Relaxed structures from a DFT study of CHC adsorbed on Ni-terminated δ-Ni2Si(100) (axes b < a < c) precovered with 19.1 Si per nm²

They can include metastable forms and reference structures, such as a clean host or a free molecule. Learned potentials proposed many of the starting structures, and made any amorphous part.

A slab (C2HNi48Si44), relaxed in rev-vdW-DF2 with the first 32 atoms held:
95
Lattice="10.2355 0 0 -0.551 10.2207 0 0 0 25" pbc="T T F"
Ni 0.311 1.679 6
Ni 7.85 4.234 6
Ni 5.154 6.789 6
Ni 2.457 9.344 6
Ni 4.737 0.949 6.646
Ni 2.041 3.504 6.646
Ni 9.58 6.059 6.646
Ni 6.883 8.614 6.646
Si 9.008 0.055 6.872
Si 6.311 2.61 6.872
Si 3.615 5.165 6.872
Si 0.918 7.72 6.872
Si 2.542 1.332 7.232
Si -0.155 3.887 7.232
Si 7.384 6.443 7.232
Si 4.687 8.998 7.232
Ni 8.507 2.226 7.459
Ni 5.81 4.782 7.459
Ni 3.114 7.337 7.459
Ni 0.417 9.892 7.459
Ni 6.777 0.401 8.104
Ni 4.081 2.956 8.104
Ni 1.384 5.511 8.104
Ni 8.923 8.067 8.104
Ni 0.762 2.154 8.508
Ni 8.3 4.709 8.508
Ni 5.604 7.264 8.508
Ni 2.907 9.819 8.508
Ni 9.268 0.329 9.154
Ni 6.571 2.884 9.154
Ni 3.874 5.439 9.154
Ni 1.178 7.994 9.154
Si 5.015 1.226 9.346
Si 2.306 3.785 9.297
Si 9.846 6.339 9.284
Si 7.146 8.902 9.361
Si 8.757 2.505 9.69
Si 6.076 5.06 9.7
Si 3.374 7.624 9.683
Si 0.687 10.171 9.709
Ni 2.818 1.618 9.901
Ni 0.104 4.159 9.897
Ni 7.65 6.726 9.912
Ni 4.947 9.27 9.958
Ni 4.606 3.436 10.647
Ni 1.846 6.048 10.615
Ni 9.448 8.54 10.635
Ni 7.224 0.951 10.692
Ni 0.159 1.576 11.12
Ni 7.717 4.092 11.1
Ni 5.03 6.686 11.115
Ni 2.381 9.235 11.107
Ni 1.944 3.463 11.556
Ni 9.589 5.995 11.552
Ni 6.773 8.508 11.647
Ni 4.715 0.92 11.665
Si 3.512 5.117 11.915
Si 8.359 10.135 11.912
Si 2.497 1.264 12.098
Si 9.939 3.809 12.115
Si 7.367 6.288 12.116
Si 0.898 7.638 12.099
Si 6.205 2.542 12.172
Si 4.539 8.95 12.174
Ni 0.428 9.868 12.628
Ni 8.396 2.165 12.746
Ni 5.752 4.759 12.703
Ni 3.887 2.973 13.118
Ni 1.454 5.515 13.091
Ni 8.857 7.949 13.059
Ni 2.962 7.697 13.237
Ni 6.712 0.195 13.276
Si 0.205 1.631 13.612
Si 5.058 6.765 13.55
Si 7.713 4.097 13.881
Si 1.703 3.333 14.036
Si 9.428 5.808 14.004
Si 4.497 0.946 14.07
Si 6.797 8.234 14.157
Si 1.953 9.691 14.414
Si 8.49 0.8 14.717
Si 4.727 4.57 14.842
Si -0.476 9.401 14.79
Si 2.851 6.093 14.995
Si 5.309 9.609 15.379
Si 3.399 2.622 15.523
Si 0.844 4.962 15.542
Si 8.603 7.474 15.547
Si 3.305 8.297 15.645
Si 6.752 4.056 16.119
Si 5.576 2.073 16.28
C 7.822 1.147 16.434
Si 8.781 2.644 16.728
C 6.554 0.484 16.785
H 6.431 0.132 17.819

A slab (C2HNi48Si44), relaxed in rev-vdW-DF2 with the first 32 atoms held:
95
Lattice="10.2355 0 0 -0.551 10.2207 0 0 0 25" pbc="T T F"
Ni 0.311 1.679 6
Ni 7.85 4.234 6
Ni 5.154 6.789 6
Ni 2.457 9.344 6
Ni 4.737 0.949 6.646
Ni 2.041 3.504 6.646
Ni 9.58 6.059 6.646
Ni 6.883 8.614 6.646
Si 9.008 0.055 6.872
Si 6.311 2.61 6.872
Si 3.615 5.165 6.872
Si 0.918 7.72 6.872
Si 2.542 1.332 7.232
Si -0.155 3.887 7.232
Si 7.384 6.443 7.232
Si 4.687 8.998 7.232
Ni 8.507 2.226 7.459
Ni 5.81 4.782 7.459
Ni 3.114 7.337 7.459
Ni 0.417 9.892 7.459
Ni 6.777 0.401 8.104
Ni 4.081 2.956 8.104
Ni 1.384 5.511 8.104
Ni 8.923 8.067 8.104
Ni 0.762 2.154 8.508
Ni 8.3 4.709 8.508
Ni 5.604 7.264 8.508
Ni 2.907 9.819 8.508
Ni 9.268 0.329 9.154
Ni 6.571 2.884 9.154
Ni 3.874 5.439 9.154
Ni 1.178 7.994 9.154
Si 5.006 1.232 9.29
Si 9.852 6.334 9.301
Si 7.144 8.89 9.298
Si 2.315 3.798 9.353
Si 8.762 2.52 9.689
Si 6.062 5.069 9.69
Si 3.388 7.604 9.688
Si 0.695 10.163 9.7
Ni 2.82 1.627 9.885
Ni 0.118 4.168 9.923
Ni 7.646 6.708 9.902
Ni 4.946 9.277 9.914
Ni 9.421 8.522 10.609
Ni 7.224 0.939 10.666
Ni 4.576 3.525 10.705
Ni 1.904 6.04 10.713
Ni 0.22 1.593 11.043
Ni 7.715 4.134 11.122
Ni 2.392 9.226 11.073
Ni 4.988 6.622 11.216
Ni 4.699 0.905 11.574
Ni 1.973 3.419 11.628
Ni 9.564 5.987 11.579
Ni 6.788 8.538 11.554
Si 8.374 10.159 11.872
Si 6.214 2.558 12.044
Si 0.844 7.603 12.05
Si 2.496 1.207 12.075
Si 9.977 3.797 12.134
Si 3.475 5.087 12.12
Si 7.312 6.361 12.112
Si 4.564 8.915 12.127
Ni 0.403 9.808 12.551
Ni 8.402 2.146 12.73
Ni 5.753 4.753 12.84
Ni 2.992 7.447 12.916
Ni 8.818 7.998 13.076
Ni 6.815 0.154 13.226
Ni 3.925 2.869 13.226
Ni 1.408 5.306 13.315
Si 0.238 1.527 13.441
Si 7.818 4.218 13.665
Si 5.037 6.729 13.747
Si 4.8 0.904 13.844
Si 9.461 5.939 14.019
Si 6.75 8.271 14.113
Si 1.762 3.087 14.177
Si 1.742 9.203 14.298
Si 9.668 9.415 14.843
Si 8.521 1.015 14.894
Si 4.886 4.344 14.927
C 3.625 0.081 15.061
Si 3.349 7.685 15.23
Si 2.726 5.466 15.409
Si 3.327 1.928 15.611
Si 0.526 4.586 15.6
Si 8.482 7.499 15.563
Si 5.817 10.156 15.571
Si 8.481 3.259 15.739
C 3.984 9.385 15.912
Si 5.59 2.121 16.349
Si 6.5 4.191 16.796
H 3.801 9.424 17.002

A slab (C2HNi48Si44), relaxed in rev-vdW-DF2 with the first 32 atoms held:
95
Lattice="10.2355 0 0 -0.551 10.2207 0 0 0 25" pbc="T T F"
Ni 0.311 1.679 6
Ni 7.85 4.234 6
Ni 5.154 6.789 6
Ni 2.457 9.344 6
Ni 4.737 0.949 6.646
Ni 2.041 3.504 6.646
Ni 9.58 6.059 6.646
Ni 6.883 8.614 6.646
Si 9.008 0.055 6.872
Si 6.311 2.61 6.872
Si 3.615 5.165 6.872
Si 0.918 7.72 6.872
Si 2.542 1.332 7.232
Si -0.155 3.887 7.232
Si 7.384 6.443 7.232
Si 4.687 8.998 7.232
Ni 8.507 2.226 7.459
Ni 5.81 4.782 7.459
Ni 3.114 7.337 7.459
Ni 0.417 9.892 7.459
Ni 6.777 0.401 8.104
Ni 4.081 2.956 8.104
Ni 1.384 5.511 8.104
Ni 8.923 8.067 8.104
Ni 0.762 2.154 8.508
Ni 8.3 4.709 8.508
Ni 5.604 7.264 8.508
Ni 2.907 9.819 8.508
Ni 9.268 0.329 9.154
Ni 6.571 2.884 9.154
Ni 3.874 5.439 9.154
Ni 1.178 7.994 9.154
Si 5.006 1.228 9.321
Si 2.308 3.779 9.277
Si 9.842 6.337 9.262
Si 7.146 8.898 9.324
Si 8.768 2.501 9.706
Si 6.072 5.064 9.703
Si 3.386 7.622 9.683
Si 0.68 10.17 9.705
Ni 2.81 1.606 9.924
Ni 0.113 4.167 9.909
Ni 7.647 6.723 9.903
Ni 4.947 9.275 9.934
Ni 1.903 6.055 10.645
Ni 7.259 0.902 10.658
Ni 4.59 3.475 10.661
Ni 9.399 8.608 10.664
Ni 0.191 1.566 11.119
Ni 7.743 4.122 11.108
Ni 5.037 6.683 11.11
Ni 2.351 9.218 11.101
Ni 2.04 3.457 11.526
Ni 9.528 6.053 11.509
Ni 4.695 0.855 11.59
Ni 6.803 8.558 11.587
Si 6.233 2.516 12.035
Si 3.55 5.103 12.036
Si 0.847 7.644 12.005
Si 2.49 1.26 12.146
Si 10.006 3.818 12.118
Si 7.31 6.386 12.123
Si 8.344 10.187 12.074
Si 4.59 8.866 12.16
Ni 8.454 2.194 12.67
Ni 5.798 4.771 12.711
Ni 0.389 9.892 12.697
Ni 3.094 7.311 12.86
Ni 1.276 5.388 12.991
Ni 4.09 2.812 13.127
Ni 8.757 8.067 13.131
Ni 6.624 0.237 13.164
Si 0.302 1.737 13.674
Si 7.877 4.226 13.695
Si 9.488 5.975 13.949
Si 1.982 3.407 13.992
Si 2.169 9.164 13.95
Si 4.474 0.721 14.061
Si 4.995 6.493 14.11
Si 6.663 8.199 14.195
Si 7.616 1.357 14.932
Si 5.19 4.217 14.946
Si -0.106 9.221 14.929
Si 1.395 5.55 15.231
Si 3.054 7.267 15.274
Si 3.591 2.575 15.55
Si 8.633 7.506 15.551
Si 5.658 9.836 15.565
Si 9.766 1.052 15.801
Si 7.28 3.461 15.859
Si 3.316 9.662 16.195
C 0.521 4.599 16.54
Si 9.484 3.226 16.775
C 0.276 4.312 17.825
H 0.613 4.661 18.802

A slab (C2HNi48Si44), relaxed in rev-vdW-DF2 with the first 32 atoms held:
95
Lattice="10.2355 0 0 -0.551 10.2207 0 0 0 25" pbc="T T F"
Ni 0.311 1.679 6
Ni 7.85 4.234 6
Ni 5.154 6.789 6
Ni 2.457 9.344 6
Ni 4.737 0.949 6.646
Ni 2.041 3.504 6.646
Ni 9.58 6.059 6.646
Ni 6.883 8.614 6.646
Si 9.008 0.055 6.872
Si 6.311 2.61 6.872
Si 3.615 5.165 6.872
Si 0.918 7.72 6.872
Si 2.542 1.332 7.232
Si -0.155 3.887 7.232
Si 7.384 6.443 7.232
Si 4.687 8.998 7.232
Ni 8.507 2.226 7.459
Ni 5.81 4.782 7.459
Ni 3.114 7.337 7.459
Ni 0.417 9.892 7.459
Ni 6.777 0.401 8.104
Ni 4.081 2.956 8.104
Ni 1.384 5.511 8.104
Ni 8.923 8.067 8.104
Ni 0.762 2.154 8.508
Ni 8.3 4.709 8.508
Ni 5.604 7.264 8.508
Ni 2.907 9.819 8.508
Ni 9.268 0.329 9.154
Ni 6.571 2.884 9.154
Ni 3.874 5.439 9.154
Ni 1.178 7.994 9.154
Si 4.993 1.213 9.263
Si 9.858 6.34 9.318
Si 2.296 3.812 9.376
Si 7.157 8.888 9.363
Si 8.781 2.511 9.65
Si 6.061 5.08 9.699
Si 3.392 7.598 9.69
Si 0.677 10.164 9.726
Ni 2.807 1.629 9.872
Ni 7.652 6.713 9.928
Ni 4.942 9.265 9.926
Ni 0.106 4.17 9.964
Ni 7.308 0.825 10.644
Ni 4.454 3.579 10.677
Ni 1.935 6.052 10.727
Ni 9.419 8.567 10.663
Ni 7.826 4.159 11.034
Ni 0.078 1.558 11.129
Ni 2.341 9.127 11.134
Ni 4.922 6.533 11.289
Ni 4.643 0.88 11.537
Si 6.255 2.575 11.587
Ni 9.571 6.031 11.592
Ni 6.732 8.449 11.635
Ni 1.922 3.371 11.663
Si 2.469 1.166 12.042
Si 7.331 6.25 12.136
Si 4.493 8.856 12.13
Si 8.29 10.131 12.097
Si 9.921 3.812 12.209
Si 3.462 5.017 12.23
Si 0.877 7.606 12.155
Ni 0.38 9.824 12.638
Ni 8.347 2.14 13.017
Ni 5.972 4.535 12.984
Ni 6.531 0.23 13.067
Ni 8.828 8.04 13.104
Ni 4.052 2.862 13.223
Ni 1.299 5.385 13.172
Ni 3.038 7.386 13.18
Si 0.327 1.643 13.489
Si 5.189 6.62 13.714
Si 4.291 0.686 14.025
Si 6.272 2.407 14.085
Si 1.945 3.225 14.136
Si 9.508 6.022 14.057
Si 6.81 8.258 14.14
Si 8.046 4.216 14.181
Si 1.956 9.344 14.307
Si -0.438 9.513 14.867
Si 4.665 4.529 15.03
Si 2.803 5.964 15.153
Si 8.814 1.2 15.258
Si 5.516 9.789 15.284
Si 3.554 8.161 15.52
Si 0.802 4.771 15.558
Si 8.622 7.596 15.609
Si 4.345 2.281 15.948
C 6.321 2.227 15.983
C 7.063 0.929 16.227
Si 9.222 3.354 16.317
Si 6.901 4.007 16.426
H 7.293 0.726 17.288

A slab (C2HNi48Si44), relaxed in rev-vdW-DF2 with the first 32 atoms held:
95
Lattice="10.2355 0 0 -0.551 10.2207 0 0 0 25" pbc="T T F"
Ni 0.311 1.679 6
Ni 7.85 4.234 6
Ni 5.154 6.789 6
Ni 2.457 9.344 6
Ni 4.737 0.949 6.646
Ni 2.041 3.504 6.646
Ni 9.58 6.059 6.646
Ni 6.883 8.614 6.646
Si 9.008 0.055 6.872
Si 6.311 2.61 6.872
Si 3.615 5.165 6.872
Si 0.918 7.72 6.872
Si 2.542 1.332 7.232
Si -0.155 3.887 7.232
Si 7.384 6.443 7.232
Si 4.687 8.998 7.232
Ni 8.507 2.226 7.459
Ni 5.81 4.782 7.459
Ni 3.114 7.337 7.459
Ni 0.417 9.892 7.459
Ni 6.777 0.401 8.104
Ni 4.081 2.956 8.104
Ni 1.384 5.511 8.104
Ni 8.923 8.067 8.104
Ni 0.762 2.154 8.508
Ni 8.3 4.709 8.508
Ni 5.604 7.264 8.508
Ni 2.907 9.819 8.508
Ni 9.268 0.329 9.154
Ni 6.571 2.884 9.154
Ni 3.874 5.439 9.154
Ni 1.178 7.994 9.154
Si 5.014 1.229 9.27
Si 2.303 3.794 9.301
Si 9.851 6.348 9.336
Si 7.157 8.9 9.309
Si 8.758 2.512 9.682
Si 6.073 5.061 9.697
Si 3.382 7.601 9.68
Si 0.67 10.154 9.746
Ni 2.805 1.61 9.856
Ni 0.094 4.159 9.912
Ni 7.644 6.714 9.906
Ni 4.958 9.27 9.906
Ni 4.584 3.472 10.639
Ni 7.297 0.955 10.687
Ni 1.843 6.03 10.661
Ni 9.39 8.555 10.655
Ni 0.052 1.524 11.199
Ni 7.651 4.026 11.179
Ni 4.983 6.624 11.202
Ni 2.357 9.099 11.171
Ni 4.676 0.873 11.494
Ni 1.892 3.361 11.53
Ni 9.456 5.908 11.594
Ni 6.82 8.525 11.554
Si 2.454 1.167 12.039
Si 3.441 5.018 11.978
Si 6.19 2.508 12.117
Si 9.87 3.708 12.12
Si 7.255 6.307 12.113
Si 0.811 7.509 12.098
Si 4.571 8.858 12.108
Si 8.306 10.145 12.133
Ni 0.385 9.751 12.599
Ni 5.696 4.774 12.87
Ni 3.067 7.253 12.928
Ni 3.91 2.819 13.029
Ni 6.599 0.242 13.074
Ni 1.188 5.231 13.104
Ni 8.847 7.863 13.109
Ni 8.407 2.182 13.156
Si 0.252 1.322 13.777
Si 4.525 0.727 13.936
Si 5.188 6.828 13.928
Si 2.323 9.218 13.954
Si 1.851 3.078 14.058
Si 9.162 5.714 14.061
Si 6.843 8.535 14.072
Si 7.382 4.005 14.205
Si 4.338 4.468 14.663
Si 0.065 9.194 14.854
Si 6.988 1.393 15.011
Si 2.508 5.855 14.961
Si 9.362 2.712 15.433
Si 0.557 4.71 15.479
Si 8.638 7.616 15.543
Si 3.565 7.829 15.471
Si 3.582 2.13 15.554
C 6.378 3.058 15.786
C 4.962 3.422 16.082
Si 9.924 0.562 16.341
Si 7.176 9.756 16.355
Si 7.74 3.698 16.89
H 4.777 3.838 17.084

A slab (Ni48Si44), relaxed in rev-vdW-DF2 with the first 32 atoms held:
92
Lattice="10.2355 0 0 -0.551 10.2207 0 0 0 25" pbc="T T F"
Ni 0.311 1.679 6
Ni 7.85 4.234 6
Ni 5.154 6.789 6
Ni 2.457 9.344 6
Ni 4.737 0.949 6.646
Ni 2.041 3.504 6.646
Ni 9.58 6.059 6.646
Ni 6.883 8.614 6.646
Si 9.008 0.055 6.872
Si 6.311 2.61 6.872
Si 3.615 5.165 6.872
Si 0.918 7.72 6.872
Si 2.542 1.332 7.232
Si -0.155 3.887 7.232
Si 7.384 6.443 7.232
Si 4.687 8.998 7.232
Ni 8.507 2.226 7.459
Ni 5.81 4.782 7.459
Ni 3.114 7.337 7.459
Ni 0.417 9.892 7.459
Ni 6.777 0.401 8.104
Ni 4.081 2.956 8.104
Ni 1.384 5.511 8.104
Ni 8.923 8.067 8.104
Ni 0.762 2.154 8.508
Ni 8.3 4.709 8.508
Ni 5.604 7.264 8.508
Ni 2.907 9.819 8.508
Ni 9.268 0.329 9.154
Ni 6.571 2.884 9.154
Ni 3.874 5.439 9.154
Ni 1.178 7.994 9.154
Si 5.006 1.23 9.308
Si 2.308 3.793 9.302
Si 9.852 6.339 9.295
Si 7.157 8.897 9.344
Si 8.756 2.506 9.697
Si 6.064 5.068 9.71
Si 3.384 7.621 9.68
Si 0.684 10.158 9.718
Ni 2.805 1.614 9.889
Ni 0.11 4.165 9.916
Ni 7.651 6.716 9.918
Ni 4.953 9.271 9.917
Ni 4.569 3.478 10.647
Ni 9.435 8.558 10.65
Ni 7.231 0.916 10.661
Ni 1.912 6.075 10.683
Ni 0.18 1.583 11.068
Ni 7.723 4.111 11.11
Ni 2.341 9.164 11.146
Ni 4.978 6.659 11.182
Ni 1.968 3.439 11.542
Ni 9.591 5.995 11.549
Ni 4.65 0.87 11.567
Ni 6.785 8.513 11.615
Si 8.335 10.165 11.985
Si 2.444 1.244 12.097
Si 6.183 2.504 12.059
Si 9.991 3.792 12.15
Si 3.51 5.061 12.068
Si 7.364 6.326 12.128
Si 0.861 7.611 12.139
Si 4.546 8.895 12.121
Ni 0.348 9.885 12.625
Ni 8.44 2.175 12.681
Ni 5.79 4.733 12.745
Ni 3.063 7.348 13.003
Ni 3.966 2.857 13.085
Ni 1.356 5.349 13.129
Ni 8.867 7.989 13.089
Ni 6.602 0.256 13.152
Si 5.21 6.723 13.711
Si 0.083 1.522 13.813
Si 7.812 4.153 13.787
Si 9.434 5.891 14.024
Si 2.133 9.315 14.046
Si 4.417 0.748 14.051
Si 1.783 3.146 14.055
Si 6.816 8.412 14.132
Si 7.613 1.513 14.891
Si 4.804 4.31 14.87
Si -0.139 9.334 14.88
Si 2.887 5.822 15.052
Si 3.647 8.016 15.324
Si 3.556 2.41 15.53
Si 0.776 4.83 15.505
Si 8.624 7.592 15.544
Si 5.508 9.897 15.539
Si 7.018 3.551 15.965
Si 9.589 0.971 16.103
Si 9.407 3.321 16.578
